Calculated properties

clean wurtzite ZnO(10-10) surface, recoil ejection of O from the surface, highest-lying O (3 O-Zn bonds to the surface) kicked 50° from the outward normal at a random open azimuth, 1.34 nm² in-plane cell, 0 K | r²SCAN molecular dynamics (remark: not checked against measurements) | estimated outward kinetic energy of the ejected O atom after a recoil of 10.76 eV 0.62 eV | estimated outward kinetic energy of the ejected O atom after a recoil of 14.08 eV 2.16 eV